{"formula": "NbS2", "case": "sheet", "xc": "DFT (r2SCAN)", "work function φ [eV]": 6.18}
{"formula": "ZrCl", "case": "2D form", "xc": "PBE+D3(BJ)", "work function φ [eV]": 3.84}
{"formula": "SnSTe", "case": "sheet", "xc": "DFT (LDA)", "remark": "doubtful", "work function φ [eV]": 5.71}
{"formula": "GeBiSbTe4", "case": "sheet, two layers, turned 180°, Te over Ge", "xc": "DFT (LDA)", "remark": "doubtful", "work function φ [eV]": 5.42}
{"formula": "GeSb2Se4", "case": "2D form, parallel-stacked bilayer with Se directly above non-interfacial Se", "xc": "DFT (PBE)", "remark": "doubtful", "work function φ [eV]": 5.59}
{"formula": "GeSb2S4", "case": "2D form, parallel bilayer, S-on-S stacking", "xc": "rev-vdW-DF2", "remark": "doubtful", "work function φ [eV]": 4.94}
{"formula": "TaSSe", "case": "2D form, two monolayers in the same orientation, selenium above sulfur", "xc": "rev-vdW-DF2", "remark": "doubtful", "work function φ [eV]": 5.85}
{"formula": "HfSTe", "case": "2D form, bilayer, 180° twist, S on top of Hf", "xc": "PBE+D3(BJ)", "remark": "doubtful", "work function φ [eV]": 4.64}
{"formula": "MnS2", "case": "sheet", "xc": "DFT (LDA)", "remark": "not the ground state", "work function φ [eV]": 6.00}
{"formula": "ScGe2SbS5", "case": "sheet, two layers, turned 180°, S over a deeper S", "xc": "r2SCAN+rVV10", "remark": "doubtful", "work function φ [eV]": 6.55}
{"formula": "C", "case": "sheet", "xc": "WC", "work function φ [eV]": 4.58}
{"formula": "VS2", "case": "2D form", "xc": "PBE+D3(BJ)", "work function φ [eV]": 5.89}